Calculations on the etch reaction CuCl(s) + CF3COOH(g) → Cu(CF3COO)(g) + HCl(g) of CuCl (bulk) [F-43m] with RPBE//r2SCAN+rVV10 (remark: only r2SCAN+rVV10 has a lab check's verdict) yield a total reaction energy per atom removed of 2.05 eV.